Computed values

Within BEEF-vdW, the (010) surface of Sn6S2SeTe3 (space group C2/m) (12.9 Å film) (remark: doubtful: it includes the strain energy of another functional's geometry) is found to have a γ_surf of 0.18 J/m².
Within hybrid DFT (HSE06), Ag_Cd (next to 4 S) in monoclinic CdZn2S2Se (space group Cm) (site fraction 1/6) is found to have a calculated widest band gap in the vicinity of the Fermi level of 2.219 eV and a calculated HOMO-LUMO gap of 0.000 eV.
monoclinic BaAgF6 (space group C2/m) was studied in DFT (LDA), where its D(E) averaged from about 0.4 eV below to about 0.4 eV above E_F equals 0.437 states/eV per atom.
S_Te in WC-type zirconium monotelluride (site fraction 1/18) was studied in DFT-PBEsol, where its substitutional energy equals -0.89 eV.
Within DFT-PBEsol, a monoclinic NbPd(100) slab (space group C2/m) (4.5 Å thin film) is found to have an electron work function of 4.43 eV.
Within vdW-DF2, Zn_Pd⁰ in tetragonal SrPdZnGa2 (space group I-4m2) (25-atom supercell) is found to have a D(E) averaged from about 0.4 eV below to about 0.4 eV above E_F of 0.469 states/eV per atom.
Within DFT-PBEsol, a hexagonal Ta2IrAl3(10-10) slab (space group P6_3/mmc) (13.3 Å thin film) is found to have a γ_surf of 2.08 J/m².
A neutral Ti vacancy (site 1 of 2) in Ti4GaAlN2 (space group P-6m2) (32-atom cell, from the pure elements) was studied in DFT-PBEsol, where its ΔE_f equals 3.83 eV.
ZrTiN (space group C2/m) was studied in rMS-RPBEl, where its calculated energy band gap equals 0.00 eV.
A freestanding sheet of rhombohedral platinum disulfide (space group R-3m) (1-layer-thick film) was studied in HSEsol, where its calculated min. direct gap equals 2.831 eV.
a tetragonal Mg2SeTe(110) slab (space group P4/mmm) (14.3 Å thin film) was studied in mBEEF, where its calculated energy band gap equals 1.61 eV.
a tetragonal CaCo2BP(100) slab (space group I4mm) (5.4 Å thin film) was studied in HSE12s, where its electron work function equals 4.02 eV.
A neutral Sc-on-Co antisite in Sc4RuCo (space group I422) (24-atom cell, from the pure elements) was studied in r2SCAN+rVV10, where its ΔE_f equals 1.59 eV.
Within hybrid DFT (HSE06), hexagonal UPdIn (space group P-62m) (remark: doubtful: it includes the strain energy of another functional's geometry) is found to have a formation energy of -0.71 eV/atom.
The (101) surface of Fe5Co4Ni (space group P4/m) (10.3 Å film) was studied in DFT (r2SCAN), where its electron work function equals 4.10 eV.
a tetragonal LaNbPO(100) slab (space group P4/nmm) (12.0 Å thin film) was studied in DFT (r2SCAN), where its average nearest-neighbour interatomic distance equals 2.401 Å, its slab thickness between the outermost nuclei equals 10.21 Å and its shortest interatomic contact equals 2.241 Å.
Within PET-OMat-S (machine-learned potential), Hf5Fe4Al (space group P4/mmm) is found to have an elastic modulus C44 of 60.29 GPa, a Poisson's ratio (Voigt–Reuss–Hill average) of 0.322, a longitudinal sound velocity v_l (polycrystalline) of 4.324 km/s, a polycrystalline shear wave velocity of 2.218 km/s and a Debye temperature from elastic wave velocities of 292.7 K.
Within DFT-PBEsol, tetragonal MgTiNi2Bi2 (space group I-42d) is found to have a formation energy of -0.32 eV/atom.
Within DFT (r2SCAN), V_Cl⁰ in hexagonal americium(III) chloride (space group P6_3/m) (24-atom supercell) (remark: doubtful) is found to have a D(E) averaged from about 0.4 eV below to about 0.4 eV above E_F of 0.494 states/eV per atom and a degree of spin polarisation around E_F of 100 %.
orthorhombic Mg2AgGaSe2S2 (space group Fmm2) was studied in RS-DDH, where its strong-absorption edge at α = 10 × 10⁴ cm⁻¹ equals 3.922 eV, its reflectance at 589 nm equals 15.99 %, its real refractive index (589 nm) equals 2.333, its 589 nm extinction coefficient equals 0.000, its real refractive index (193 nm) equals 2.638 and its 193 nm extinction coefficient equals 1.060.
Within BLYP, orthorhombic La4As2TeS (space group Imma) is found to have a D(E) averaged from about 0.4 eV below to about 0.4 eV above E_F of 0.442 states/eV per atom.
Within r2SCAN+SOC, Si substituting for As (next to 2 Ga and 2 In) in In3GaAs3Sb (space group Pmm2) (1 in 12) (remark: doubtful: it includes the strain energy of another functional's geometry) is found to have a substitutional energy of 1.40 eV.
Cl_O (next to 1 Hf and 2 Sn) in orthorhombic HfSnO4 (space group Pmmm) (Cl doping level: 12.5%) was studied in DFT (r2SCAN), where its a-axis lattice constant equals 3.252 Å, its unit cell dimension b equals 6.812 Å, its unit cell dimension c equals 8.117 Å, its doped-site bond distance d_avg, averaged over the 3 nearest neighbours equals 2.679 Å and its change in cell volume per atom equals 21.34 %.
tetragonal SrAgCu (space group I-4m2) was studied in PET-MAD-S 1.6 (machine-learned potential), where its formation energy equals -0.14 eV/atom.